chalcopyrite MgSiP2 [I-42d] by BLYP -> ΔHf -0.54 eV per atom
K2Zn(CN)4 [Fd-3m] by revTPSS -> ΔHf -0.15 eV per atom; vs experiment: formation enthalpy = -100 kJ/mol (298 K)
ILi [Fm3̄m, No. 225] by HSEsol -> ΔHf -1.35 eV per atom; vs experiment: formation enthalpy = -271 kJ/mol (cubic)
C15 HoIr₂ by HSE06+D3 -> ΔHf -0.91 eV per atom
β-BFe by DFT-PBE -> ΔHf -0.38 eV per atom; vs experiment: formation enthalpy = -71.13 kJ/mol (298 K)
Ba3Cr2O8 [R-3m] by PBE0 -> ΔHf -2.48 eV per atom
Yb2CdS4 [Fd-3m] by RPBE -> ΔHf -1.29 eV per atom
cementite (Fe3C) [Pnma] by DFT-PBEsol -> ΔHf -0.01 eV per atom; vs experiment: formation enthalpy = 25.1 kJ/mol (298 K)
spinel CdEr₂S₄ by rVV10 -> ΔHf -1.74 eV per atom
NaTl-type InLi by r²SCAN+D4 -> ΔHf -0.35 eV per atom
rock-salt SYb [Fm3̄m, No. 225] by RPBE -> ΔHf -2.00 eV per atom; vs experiment: formation enthalpy = -97.9 kcal/mol, or -2.12 eV/atom (298 K)
KDP-type AsH₆NO₄ by r²SCAN0 -> ΔHf -0.95 eV per atom; vs experiment: formation enthalpy = -1059.8 kJ/mol (single crystal, 298.15 K)
CoLi₃MnNiO₆ [C2, No. 5] by rVV10 -> ΔHf -1.78 eV per atom
I₂Mo [Cmce, No. 64] by PET-OMATPES (a learned potential that was trained on r²SCAN), at its own relaxed structure and not DFT's -> ΔHf -0.47 eV per atom; vs experiment: formation enthalpy = -105 kJ/mol
tetragonal BaC2 [I4/mmm] by DFT-PBEsol -> ΔHf 0.16 eV per atom; vs experiment: formation enthalpy = -17.7 kcal/mol (298 K)
NaCl-type NTh by DFT-PBE -> ΔHf -1.55 eV per atom; vs experiment: formation enthalpy = -93.5 kcal/mol (single crystal, 298 K)